Compound & Space group & Functional & Elastic stiffness coefficient c12 [GPa] & Elastic stiffness coefficient c13 [GPa] & Elastic stiffness coefficient c33 [GPa] & Elastic stiffness coefficient c44 [GPa] & Largest local spin magnetic moment μ_spin [μ_B] & Poisson's ratio from the Hill-averaged bulk and shear moduli \\
\hline
CoCuAl2 & P4/mmm & DFT-PBEsol & 49.14 & 140.1 & 207.0 & 126.1 & 0.204 & 0.308 \\
manganese disilicide & P4/mmm & DFT-PBEsol & 145.0 & 123.3 & 393.4 & 118.7 & 0.335 & 0.268 \\
VNiPt2 & P4/mmm & DFT-PBEsol & 213.4 & 193.9 & 369.3 & 141.2 & 1.162 & 0.295 \\
LaCo2Ag & P4/mmm & DFT-PBEsol & 87.12 & 85.66 & 127.3 & 49.14 & 0.797 & 0.330 \\